Computed values

## InGaAlN3 [Cm, #8]
DFT-PBEsol results
bulk modulus K: 173 GPa

## ZrNbSb [I4/mmm, #139], (100) plane strained biaxially by +2%
PET-MAD-S 1.6 (machine-learned potential) results
average volume per atom: 21.2 Å³/atom